DFT results

YCu2Ge2 [I4/mmm], (001) surface, ending in half a plane of Y over Ge
functional: r2SCAN meta-GGA
surface relaxation Δz of the outer Y atoms (relative to the slab center, outward positive): -0.47 angstrom

In4 Pd1 Sr1 [Cmcm], neutral V$_\text{In}$, 4c position, (x, y, z) = (0, 0.57, 0.25), indium-rich environment
functional: r2SCAN meta-GGA
energy of formation: 1.06 eV

As4 Be1 Si2 Zn1(1 1 0) surface [I$\bar{4}$], outermost layer BeSiAs$_{2}$, subsurface ZnSiAs$_{2}$, from the bulk band edges
functional: HSE06 hybrid DFT
electron affinity (EA): 3.82 eV

zinc-blende ZnSe [F-43m], Ta on Zn's site
functional: DD-RSH-CAM
E(3+/2+) - E$_{VBM}$: 0.66 eV
E$_{CBM}$ - E(3+/2+): 2.40 eV
E(2+/+) - E$_{VBM}$: 1.13 eV
E$_{CBM}$ - E(2+/+): 1.93 eV